* InGa3N2As2 (Pm), neutral As vacancy (next to 4 Ga), 32-atom cell, from the pure elements: OFR2 (remark: doubtful: it includes the strain energy of another functional's geometry) E_form 1.2 eV
* ordered PtS0.5Se1.5, neutral vacancy on the Se sublattice (VSe) (site 2 of 6) in a sheet, 36-atom cell, from the pure elements: r²SCAN E_form 2.0 eV
* Ca2HgBr6 (C2/m), neutral Br vacancy (next to 1 Ca and 2 Hg), 27-atom cell, from the pure elements: r2SCAN+D3(BJ) E_form 2.8 eV
* cubic CuNi2Sb (Fm-3m), neutral vacancy on the Cu sublattice (VCu), 32-atom cell, from the pure elements: GGA-PBEsol E_form 0.3 eV
* tetragonal MoNb3W4 (P4/mmm), neutral W on the Nb site (WNb) (site 1 of 2), 32-atom cell, from the pure elements: PET-OMat-S (machine-learned potential) E_form -0.1 eV
* rhombohedral La6PdPt2Ru (R3), neutral interstitial H (H(i)), 30-atom cell, from the pure elements: PET-OMat-S (machine-learned potential) E_form -0.6 eV
* zirconium tritelluride (ZrTe3), neutral vacancy on the Te sublattice (VTe) (next to 4 Zr) in a sheet, 32-atom cell, Te-rich: PET-MAD-S 1.6 (machine-learned potential) E_form 1.7 eV
* monoclinic BiSbSe5Sn2 (Cm), neutral Sn on the Bi site (SnBi), 36-atom cell, from the pure elements: BEEF-vdW (remark: doubtful: it includes the strain energy of another functional's geometry) E_form -0.2 eV
* tetragonal AsRh5Ti (P4/mmm), neutral Rh on the Ti site (RhTi), 28-atom cell, from the pure elements: GGA-PBEsol E_form 3.1 eV
* monoclinic titanium dibromide (TiBr2) (C2/m), neutral vacancy on the Br sublattice (VBr) (site 2 of 2), 36-atom cell, Ti-rich: SevenNet-0+D3(BJ) (machine-learned potential) E_form 1.1 eV
* trigonal S7SeSn3Zr (P3m1), neutral interstitial Li (Li(i)), 36-atom cell, from the pure elements: PET-MAD-S 1.6+D3(BJ) (machine-learned potential) E_form -2.2 eV
* Ba2OsHO6 (Cm), neutral O vacancy (site 5 of 5), 30-atom cell, from the pure elements: MACE-MPA-0 (machine-learned potential) (remark: not the ground state) E_form 2.1 eV